Calculated properties

1. Sc2Ni (C2/m): r²SCAN Sc 3d orbital occupancy per atom 1.9, occupied Sc 3d band center relative to the Fermi level -1.52 eV, Ni 3d orbital occupancy per atom 8.9, occupied Ni 3d band center relative to the Fermi level -2.25 eV